Simulation summary

1. second intermediate in the aqueous cleavage of the Ge-Ge bond of Ge(GeH3)2(OH)-GeH3 (a cluster model of germanium) by water (helped by NH3), 3 further explicit waters, etchant at 1 mol/L, associative path; at this point: with the bond broken and a new group on the center: ωB97M-V/SMD//B3LYP-D4 net atomic charge of the germanium centre from intrinsic atomic orbitals 0.89 e, leaving-germanium IAO charge -0.39 e